Crystal  Symmetry  System  Method  Remark  1/(e·abs(mean RH)) at 295 K [×10²² cm⁻³]  Hall mobility per nm of mean free path at 295 K [cm²/Vs]
Ni2TiSn  Fm-3m  r2SCAN structure  HSE06 + Boltzmann transport with a constant mean free path  the same calculation in r2SCAN missed its lab check; the lattice has imaginary phonons at 295 K in one or more functionals  1.79  2.42